First-principles data

Formula  System  Method  Remark  Energy change on moving the solute from its most stable site in bulk Ir to this site (negative if bound) [eV]
interstitial C at the asymmetric 35.4° grain boundary (1 -4 1)/(-11 -4 5) (Σ27) in fcc Ir  site ranked 105 of 148 from the most stable by a learned potential, 1.06 solute atoms per nm²  r²SCAN  not checked against measurements  -0.58